First-principles data

We ran r2SCAN, from the elastic constants on magnesium cadmium sulfide (Mg4CdS5) (R-3m) and found that its polycrystalline P-wave velocity V_P is 6.65 km s⁻¹, its S-wave velocity V_S of the polycrystalline aggregate is 3.91 km s⁻¹ and its elastic Debye temperature is 491 K.